Calculated properties

In2Ga2PAs2Sb [Pmm2], +1.6% uniaxial strain along [001] by PBEsol+D3(BJ) => E_strain 1.071 meV atom⁻¹, uniaxial stress (tension positive) 0.929 GPa